Simulation summary

According to SevenNet-l3i5 (machine-learned potential), BaSrHf2O6 (Fm-3m) has a formation energy of -3.37 eV per atom.
At the DFT (PBEsol) level, orthorhombic ScBAs<sub>2</sub> (Amm2) shows a density of states within about 0.4 eV of the Fermi level of 0.252 states/eV per atom.
At the MACE-MPA-0 (machine-learned potential) level, orthorhombic SnSi<sub>3</sub>O<sub>8</sub> (Immm) shows a bulk modulus of 248 GPa.
At the revPBE level, a nanosheet of MoVS<sub>4</sub> (uniaxial strain of +1.6% in the sheet plane, transverse to the shortest primitive vector) shows a density of states within about 0.2 eV of the Fermi level of 0.518 states/eV per atom.
According to DFT (r2SCAN), tetragonal Li<sub>6</sub>O<sub>2</sub>ClBr (P4/mmm) (+2% isotropic strain within the (001) plane) (remark: doubtful) has a hole mass (harmonic mean over directions) of 1.206 m_e.
According to DFT (r2SCAN), a nanosheet of Mo<sub>2</sub>SeTe<sub>3</sub> (uniaxial strain of +0.5% in the sheet plane, transverse to the shortest primitive vector) (remark: doubtful) has an electron affinity of 3.60 eV.
At the rVV10 level, monoclinic TiSnS<sub>4</sub> (P2/m) (using the HfSnS<sub>4</sub> cell parameters) (remark: without LO-TO splitting) shows a highest zone-center phonon frequency of 305 cm⁻¹.
According to PBEsol+SOC, a sheet of SnSSe (+2.4% uniaxial strain along a shortest lattice vector, other dimensions held) (remark: doubtful) has an electron affinity of 5.59 eV.